1. Ge (germanium) (space group #227), In on Ge's site at the 30° Shockley partial, Burgers vector 1/6⟨112⟩, line along ⟨110⟩, glide plane (111), core structure: glide set, with its core atoms paired along the line, one defect per 16.1 Å of line: HSE06 on r2SCAN geometries (remark: the same calculation in r2SCAN missed its lab check in Si; an electronic state is unsure) binding energy to the dislocation (positive if they attract, charge -1) 0.43 eV
2. amorphous Ga-Zn mixed oxide with a molar Ga-to-Zn ratio of 1:1, O atom (bonded to 2 Ga and 1 Zn; 3.38 Å from the defect) at interstitial H (charge -1; as H on metal; nearest metals Zn at 1.6 Å, Zn at 1.8 Å, Ga at 2.9 Å, Zn at 3.2 Å and Zn at 3.3 Å): HSE06 on r2SCAN geometries (remark: such values missed their lab check; a learned potential made the glass; usually not the lowest form at this charge) quadrupole coupling C_Q of ¹⁷O 5.85 MHz
3. ferroelectric orthorhombic hafnium dioxide, complex formed by an Al dopant on a Hf site and a Ti dopant on a Hf site (AlHf–TiHf), charge 0, spin 1/2, about C1 symmetry, nucleus: Hf with 7 O at 2.05 to 2.29 Å, 3.57 Å from the atom with the most spin: r2SCAN on HSE06 geometries (remark: a lower, rearranged state exists; the electron may be partly the host's own) net spin on the atom (in its Voronoi cell) 0.000 electrons
4. amorphous In-Ga-Zn oxide (In:Ga:Zn = 5:1:6), O atom (bonded to 3 In and 1 Zn; 3.20 Å from the defect) at an O vacancy holding one H (charge +1; as H on metal; the missing O was bonded to 4 Zn; nearest metals Zn at 1.9 Å, Zn at 1.9 Å, Zn at 1.9 Å, Zn at 2.2 Å and Ga at 3.4 Å): HSE06 on r2SCAN geometries (remark: such values missed their lab check; a learned potential made the glass; the sign means little, as η is near 1) quadrupole coupling C_Q of ¹⁷O -1.96 MHz
5. ordered Hf0.5Zr0.5O2 (space group #7), complex formed by an Al dopant on a Zr site and a Sc dopant on a Hf site (AlZr–ScHf), polar orthorhombic phase, Hf and Zr in alternate (001) planes, charge -1, spin 1/2, about C1 symmetry, nucleus: Zr with 7 O at 2.03 to 2.31 Å, 4.72 Å from the atom with the most spin: PBEsol on HSE06 geometries (remark: this charge is never the stable one; the isotropic part lacks core polarization) axial ⁹¹Zr hyperfine coupling b (A∥ = a + 2b) -1.11 MHz
6. bare Ru(0001), one impact of a neutral 50 eV Ar atom, incident along the normal, on a line that passes 1.49 Å from Ru at the top and 1.54 Å from Ru at the top, slab at 0 K, depths below the host's highest atom, negative above it: r2SCAN molecular dynamics (remark: one trajectory, not a mean) depth of the projectile (at 0.8 fs) -3.82 Å, depth of the projectile (at 5 fs) -3.17 Å, depth of the projectile (at 9.2 fs) -2.52 Å, depth of the projectile (at 13.4 fs) -1.87 Å, depth of the projectile (at 17.8 fs) -1.22 Å, depth of the projectile (at 22.7 fs) -0.59 Å
7. gas-phase dissociation LaEt2(OH)⁺ (rearranged) → LaEt(OH) + C2H5⁺: ωB97M-V//ωB97X-D3(BJ) (remark: not checked against measurements) dissociation energy at 0 K 4.05 eV
8. hydroxylated (0001) surface of α-Al2O3 at a bridging OH coverage of 15.3 nm⁻², band of the Al-O stretch of OH bonded to two Al (the higher in wavenumber of 2 such; 3 modes per cell) at the reacting site after the step O-H* + Hf(MeCp)2Me(OMe) → O-Hf(MeCp)2(OMe)* + CH4, 1.4 nm² surface cell: rev-vdW-DF2 (remark: the product may have lower forms) mean length of the stretching bonds 1.800 Å
9. zinc blende Zn0.67Mg0.33O doped with Ce on 2.08% of cation sites, charge-compensated by cation vacancies on 2.08% of cation sites, zero external stress, random alloy modelled by one Zn30Mg16CeO48 SQS: r²SCAN (remark: not checked against measurements) lattice constant a 4.558 Å
10. gaseous BCl(NMe2)2, name: chlorobis(dimethylamino)borane: binary-encounter-Bethe (BEB) theory on G0W0 levels//ωB97X-D3(BJ) (remark: this method missed its lab check) peak total electron-impact ionization cross section 22.3 Å²
11. amorphous In-Ga mixed oxide with a molar In-to-Ga ratio of 1:2, O atom (bonded to 1 In and 2 Ga at 1.86 to 2.17 Å), quenched structure 7, no defects: LAK on r2SCAN geometries (remark: such values missed their lab check; a learned potential made the glass) quadrupole coupling C_Q of ¹⁷O 4.18 MHz
12. excess fluorine atom in a-W36Si14N50, mean of per-cell values, not corrected for tunneling: r2SCAN + harmonic transition-state theory (remark: not checked against measurements; the glass itself settled at a site, which makes this unsure; a most stable site has a host atom moved to another place, and a lower one may have been missed; a cell of the glass isn't fully settled; the settled glass's own saddles weren't calculated, which makes the barrier unsure; an unconverged hop may be higher; for H in metallic glasses such barriers are mostly above the measured ones; a learned potential made the glass; may be off by several orders of magnitude) log10 of the diffusivity in m²/s (25 °C) -69.5, log10 of the diffusivity in m²/s (100 °C) -56.9, log10 of the diffusivity in m²/s (400 °C) -34.6
13. F_O in amorphous In-Ga-Zn-O (In:Ga:Zn = 3:2:1), at an O position whose bonds measured 1.85 and 1.88 Å to Ga and 2.20 Å to In before the defect was introduced: r²SCAN (remark: a learned potential made the glass; not checked against measurements; one site in one model) Fermi level, counted upwards from the conduction band minimum, at which the ion takes two electrons and parts into a neutral O vacancy and a distant ion (charge +1) 0.76 eV
14. zircon (ZrSiO4), complex formed by a La dopant on a Zr site and a N dopant on an O site (LaZr–NO), ground-state structure at each charge state q: r²SCAN (remark: the pair may not be bound; not checked against measurements) relaxation volume (charge -1, Fermi level at the valence band top) 19.6 Å³, relaxation volume (charge -1, Fermi level at the conduction band bottom) 15.2 Å³
15. beta-gallia, vanadium dopant on a Ga site, charge +1, spin 1/2, on the Ga site with 6 O at a mean 2.00 Å, about Cs symmetry, nucleus: Ga with 4 O at 1.82 to 1.89 Å, 3.34 Å from the atom with the most spin, mean of 2 alike: DD-PBE0 on HSE06 geometries net spin on the atom (in its Voronoi cell) 0.000 electrons
16. a shorted capacitor of polar (Pca21) ZrO2 (001) between Ti-ended TiN(111) electrodes, 8 cation planes thick, rock-salt TiN strained to fit the film, abrupt single-domain model, polarization counted from cubic fluorite, with 1/2 O added and 1/2 H added for each outermost cation at its top interface, polarized toward the top interface: r2SCAN+rVV10 (remark: not checked against measurements; a band edge is near the Fermi level in r2SCAN+rVV10, so carriers may spill into the film in the reference capacitor; electrons in the film probably pin an interface's barrier in the reference capacitor) shift of the top interface's electron barrier from the stoichiometric interface's 0.42 eV
17. amorphous Ga-Zn mixed oxide with a molar Ga-to-Zn ratio of 1:5, O atom (neighbours Ga at 1.89 Å (which has 4 O), Zn at 1.92 Å (3 O), Zn at 2.15 Å (4 O), Zn at 2.25 Å (5 O)), quenched structure 3, no defects: r²SCAN (remark: not checked against measurements; a learned potential made the glass) initial-state O 1s binding-energy shift (relative to its element's mean in the defect-free film) 0.71 eV
18. gaseous BO, name: boron monoxide: binary-encounter-Bethe (BEB) theory on G0W0 levels//ωB97X-D3(BJ) (remark: this method missed its lab check) peak total electron-impact ionization cross section 3.21 Å²
19. β-trisilicon tetranitride, complex formed by a Mg dopant on a Si site and a Ti dopant on a Si site (MgSi–TiSi), charge -1, spin 1/2, about C1 symmetry, nucleus: Si with 4 N at 1.72 to 1.74 Å, 1.74 Å from the atom with the most spin, the higher in isotropic coupling's size of 2 such: DD-PBE0 on HSE06 geometries net spin on the atom (in its Voronoi cell) 0.003 electrons
20. Si_2O≡Si dangling bond near the Si(001)/HfSiO4 interface, 0.6 Å into the Si from interface 2, the lower (001) face of Si against HfSiO4, total charge 0, reaction: Si• + HF → Si-F + H: LC-ωPBE (remark: one path at one site in one model; an end point may not be fully relaxed; not checked against measurements) reaction energy from separated reactants to separated products -0.19 eV
21. In at the fcc Rh Σ5 (310)[001] symmetric tilt GB, Rh substitutional site, 2.9 Å off the boundary plane, 1 solute/0.91 nm²: r²SCAN (remark: this method missed its lab check) segregation energy from a substitutional site in bulk Rh (negative if bound) -0.05 eV
22. bilayer of BiTeI (Te-Bi-I from the bottom) in AbC BcA stacking, sites labeled bottom to top, uppercase for anions and lowercase for cations: optB86b-vdW (remark: not checked against measurements) electrostatic potential step (vacuum above minus below) -778.7 mV, interlayer shear mode of rigid layers 10.5 cm-1, interlayer breathing mode of rigid layers 21.6 cm-1
23. bare NiSi(010), in the setting Pnma, whose b is the shortest axis, C atom (in C4H9S; bonded to 2 H, C and S) of reacted BuSH (split into C4H9S (on Si) and H (on Si)), coverage 0.89 per nm²: RPBE ΔSCF on r2SCAN+rVV10 geometries (remark: its lab check passed, but had no case like this; the thin slab distorts; the surface is metastable, as it has a lower form; other products may be lower) core-level C 1s binding energy (from the Fermi level, calibrated to one measured line) 284.84 eV
24. polar Pca2₁ phase of ZrO2 with 3.12 cat.% Si and 3.12 cat.% Sn, σ = 0, one Zr30SiSnO64 SQS supercell, coherent polarization reversal with polar/spacer layer exchange: LDA (remark: not checked against measurements; the band's highest image may be no saddle) switching barrier 18.1 meV per formula unit